DFT results

gallium mononitride (P6_3mc), primary N recoil, B4 (wurtzite) structure, knock-on atom with 4 bonds to Ga, 192-atom box at 0 K, knock-on direction [0.11 0.08 -0.19 -1], 10° from aiming at a first neighbour, Ga atom at forward distance 1.9 Å and lateral offset 0.3 Å, one simulation with 32.6 eV initial kinetic energy; RPBE on r²SCAN geometries (remark: not checked against measurements); potential energy over the perfect crystal's (at the trajectory's highest frame) 25.83 eV